DFT results

* wurtzite GaN (P6₃mc), B replacing Ga complexed with Ca replacing Ga, charge state 0, total spin 1/2, point group approx. Cs: PBEsol on HSE06 geometries total boron spin population 0.00 electrons, total calcium spin population 0.00 electrons, total gallium spin population 0.00 electrons, total nitrogen spin population 1.00 electrons
* h-BN, O replacing N complexed with a H interstitial, lattice parameters fixed at measured values, defect charge +1, total spin 1/2, approximate point group Cs: r²SCAN on HSE06 geometries total boron spin population 0.10 electrons, total hydrogen spin population 0.33 electrons, total nitrogen spin population 0.54 electrons, total oxygen spin population 0.04 electrons
* HfSiO₄ (I4₁/amd), B replacing Si complexed with a Si-on-Hf antisite, q = 0, S = 1/2, approximately C1 symmetry: r²SCAN on HSE06 geometries (remark: a lower, rearranged state exists) total boron spin population 0.00 electrons, total hafnium spin population -0.01 electrons, total oxygen spin population 1.01 electrons, total silicon spin population 0.00 electrons